Calculated properties

harmonic transition-state theory on optB88-vdW//rev-vdW-DF2 gives the reaction SiCl3N(C(CH3)(NCH(CH3)2))(CH(CH3)2)* → iPr-amd* + SiCl3* on Ni/Si-terminated NiSi(111) (iPr-amd: N,N'-diisopropylacetamidinate) (remark: the same calculation in rev-vdW-DF2 missed its lab check on barriers; a lower, chelated state may have been missed; only an estimate, as no saddle converged) a log10(k_1/s⁻¹), forward step, T = 200 °C of 0.8, a log10(k_1/s⁻¹), forward step, T = 300 °C of 2.9 and a log10(k_1/s⁻¹), forward step, T = 400 °C of 4.5.
r2SCAN+rVV10 predicts that InMe3 adsorbed on bare NiAl(110) (coverage 1.08 per nm², reacted: split into InC2H6 (on Al and Ni) and CH3 (on Al and Ni), 1 In-C bond opened) has a Bader charge of the adsorbate, summed over its original atoms of -0.53 e and a Φ(with adsorbate) − Φ(without adsorbate) of -0.48 eV.
r2SCAN gives an O atom (bonded to 2 Ga and 1 Zn; 3.52 Å from the defect) at an O vacancy holding one H (charge +1; as H on metal; the missing O was bonded to 2 Ga and 1 Zn; nearest metals Zn at 1.9 Å, Ga at 2.1 Å, Ga at 2.2 Å, Ga at 3.2 Å and Zn at 3.2 Å) in a-Ga-Zn-O (cation ratio Ga:Zn = 1:1) (remark: not checked against measurements; a learned potential made the glass; without the cell's charged background, about 0.2 eV higher per unit of positive charge; with the core hole its sign may differ) an initial-state O 1s core-level binding energy shift relative to the O average in the defect-free film of -0.58 eV and an O 1s binding energy shift in the initial-state approximation, relative to the same atom without the defect of -0.31 eV.
r2SCAN gives an In atom (bonded to 6 O at 2.07 to 2.25 Å) in amorphous In-Ga-Zn-O (In:Ga:Zn = 2:2:1) (melt-quench model no. 7, without defects) (remark: such values missed their lab check, which had only other elements; a learned potential made the glass) a ¹¹⁵In quadrupolar coupling constant C_Q of -142 MHz and an asymmetry η_Q of the quadrupole coupling tensor of 0.47.
PBEsol ΔSCF on r2SCAN+rVV10 geometries gives an F atom (bonded to Si of the surface) of reacted F2 (split into FHO (with OH from the slab, with no bond to the surface) and F (on Si)) on α-quartz SiO2(0001) with a geminal silanol surface concentration of 9.7 × 10¹⁴ cm⁻² (surface coverage 0.70 nm⁻²) (remark: not checked against measurements; other products may be lower) a F 1s binding energy minus that of F bonded to F in gaseous F2 of -4.33 eV.
HISS gives a Ta substitutional on Hf (Ta_{Hf}) in HfO2 [Pca21, no. 29] (total magnetic moment 1 μB for q = -4 and 0 μB for q = -5) (remark: an unsure charge correction) a generalised configuration coordinate offset ΔQ between the -4 and -5 charge states of 2.65 amu^½ Å and a maximum displacement of any atom between the q = -4 and q = -5 geometries of 0.14 Å.
rev-vdW-DF2 gives the decomposition of surface-bound CH3CHC(O)CHCHCHCH to surface-bound CH3CHC(O)CHCHCHC and hydrogen adatom on Rh(111) (remark: not checked against measurements) a reaction energy at infinite separation of the adsorbed species of -0.10 eV.
ωB97M-V without VV10//ωB97X-D3(BJ) predicts that gaseous Cu(CNMe) (name: (methyl isocyanide)copper) (remark: not checked against measurements) has a static isotropic electronic polarizability α_iso of 14.0 Å^3.
HSE06 on r2SCAN+rVV10 geometries gives (Be, Hf) co-doped layered hexagonal AlN with 4.17% Be and 4.17% Hf on the cation sites, layers held flat (no applied stress, one SQS realization with cell contents Al44Be2Hf2N48) (remark: not checked against measurements) a highest occupied level relative to that of the wurtzite phase, aligned at the anions of 1.17 eV and a CBM relative to wurtzite CBM (aligned at the anions) of 0.15 eV.
r2SCAN on r2SCAN+rVV10 geometries gives a surface Ru atom (bonded to 9 Ru, and to O and C of the adsorbate; 1.2 Å below the adsorbate-free surface's top heavy atom; one of 2 alike) beside reacted W(CO)6 (split into C5O5W (on Ru) and CO (on Ru)) on Ru(0001), with a quarter layer of O in hcp hollows (2×2) (coverage 0.99 per nm²) (remark: other products may be lower) a ground-state q_Bader(Ru) of 0.19 e and a net Bader charge of the core-ionized ruthenium atom, core-hole charge included of -0.13 e.
optB88-vdW//rev-vdW-DF2 predicts that the reaction 3 Rh(CH2CHCH2)(CO)2(g) + 2 Si2H6(g) → Rh3Si4(s) + 3 CH3CHCH2(g) + 6 CO(g) + 9/2 H2(g) (remark: this method missed its lab check, putting depositions too far uphill) has a reaction energy (electronic) of -3.42 eV, a free energy change of the reaction at 200 °C, 1 bar of each gas of -8.58 eV, a free energy change of the reaction at 300 °C, 1 bar of each gas of -9.59 eV and a free energy change of the reaction at 400 °C, 1 bar of each gas of -10.60 eV.
r2SCAN-D4//ωB97X-D3(BJ) gives the gas-phase ion-pair formation e⁻ + SiH3(OAc) → SiH2(OAc)⁺ + H⁻ + e⁻ (remark: not checked against measurements) a thermodynamic energy threshold E_thr at 0 K of 9.22 eV.
r2SCAN+rVV10 gives one H2O molecule on free-standing pristine monolayer InSe (activated complex for permeation) (remark: bonds of the sheet break open) a pore expansion (mean in-plane displacement of the nearest atoms away from the guest) of 0.80 Å, a largest atomic shift in the 2D host lattice of 1.49 Å, an energy penalty for distortion of the host sheet of 2.27 eV and a net spin moment of 0.00 Bohr magnetons.
HSE06 ΔSCF on r2SCAN geometries predicts that a H–vacancy defect pair (H_{i}–V_{Si}) in zinc-blende Si0.5Ge0.5 (an ordered alloy, charge -3, atom: Ge with 1 H at 1.54 Å and 3 Si at 2.38 to 2.39 Å, 1.5 Å from the defect) (remark: such values missed their lab check; one k-point can split like atoms by about 0.3 eV) has a Ge 2p XPS chemical shift relative to the defect-free host of -0.82 eV.
DLPNO-CCSD(T)/CBS//B3LYP-D4 plus ωB97M-V/SMD solvation predicts that the solution reaction NH2OH + Si(OH)3(OAl(OH)2(H2O)) → Al(OH)2(ONH2)(H2O) + Si(OH)4 (solvent: water) (pure water as a continuum only, non-dissociated solutes at 1 mol/L) (remark: checked against only a few measurements) has a reaction free energy at 25 °C of -4.4 kJ/mol.
r2SCAN+rVV10 predicts that Mg-Ta co-doped wurtzite AlN with 25% Mg and 12.5% Ta on the cation sites ((0001)-oriented film at +2% epitaxial strain, biaxial, one Al30Mg12Ta6N48 special quasirandom structure, uniform switching through the hexagonal layered (h-BN-type) phase) (remark: this method missed its lab check; real films switch at far lower fields) has an intrinsic coercive field from max. dE/dP along the path, forward switching of 11.6 MV/cm and an E_c (intrinsic, max. path slope, backward) of 10.4 MV/cm.
HSE06 on r2SCAN+rVV10 geometries predicts that wurtzite AlN with Ca on 8.33% of the cation sites and Ge on 8.33% of the cation sites (stress-free, one quasi-random Al40Ca4Ge4N48 cell, uniform polarization reversal through the layered hexagonal structure) (remark: not checked against measurements) has a polarization reversal barrier of 252.5 meV per formula unit.
HSE06 on r2SCAN geometries predicts that an In atom (bonded to 6 O; 3.49 Å from the defect) at interstitial H (charge -1; as a hydroxyl; nearest metals Ga at 2.4 Å, In at 2.5 Å, Ga at 2.6 Å, In at 2.6 Å and In at 2.7 Å) in a-In-Ga-O (cation ratio In:Ga = 2:1) (remark: such values missed their lab check, which had only other elements; a learned potential made the glass; metals trap two of the electrons, and in HSE06 such forms are almost never as stable as charge +1) has a ¹¹⁵In quadrupolar coupling constant C_Q of -238 MHz.
r2SCAN-D4//ωB97X-D3(BJ) predicts that the removal of OH from gaseous GaCl2(OH) to leave GaCl2 (remark: not checked against measurements) has a bond cleavage energy at 0 K of 4.08 eV.
CCSD(T)//ωB97X-D3(BJ) predicts that the gas-phase electron-impact dissociative ionization BCl2(NH2) + e⁻ → NH2⁺ + BCl2 + 2e⁻ (remark: not checked against measurements) has a thermodynamic energy threshold E_thr at 0 K of 16.88 eV.
HISS predicts that a stack of La-doped HfO2/SiO2 on Si(001) (interface 2, the first interface of SiO2 with HfO2) (remark: one small model of the interface; the same calculation in HSE06 missed its lab check) has a VB offset (positive when the VBM of a-SiO2 lies above that of a-HfO2) of -1.50 eV and a conduction-band discontinuity ΔE_c, amorphous HfO2 minus amorphous SiO2 of -0.68 eV.
r2SCAN+rVV10 predicts that MeNH2 adsorbed on bare TiN(100) (coverage 0.86 per nm², intact) (remark: the program warned about an electronic state) has a surface deformation energy of 0.07 eV, a molecular deformation energy on adsorption of 0.01 eV, an interaction energy between the deformed adsorbate and the deformed surface of -1.20 eV and a nonlocal correlation contribution to the adsorption energy (dispersion) of -0.24 eV.
r2SCAN gives migration of the Au interstitial in TaC [Fm-3m, no. 225] a Bader charge on Au at the saddle point of -0.31 e, a μ(Au) at the transition state of 0.0 Bohr magnetons, a defect relaxation volume in the saddle-point configuration of 29.4 Å^3, a closest Au-C contact in the saddle-point configuration of 1.97 Å and a closest Au-Ta contact in the saddle-point configuration of 2.32 Å.
HSE06+rVV10 on r2SCAN+rVV10 geometries predicts that one W atom on free-standing pristine monolayer 1H-WSe2, at 4% biaxial tension (remark: not checked against measurements; the top is a crossing of two electronic states; assumes that the spin changes freely) has a permeation barrier across the sheet, referenced to the lowest-energy site of 4.37 eV.